According to DFT-PBEsol, the (11$\bar{2}$0) face of CaMgGe$_2$Si$_2$ (R3m, rhombohedral) (film 7.7 angstroms in thickness) has a surface energy σ of 0.92 J m⁻².
At the DFT-PBEsol level, the (010) surface of Ta2O5 (Cmmm) (13.0 Å film) shows a surface energy σ of 0.75 J m⁻².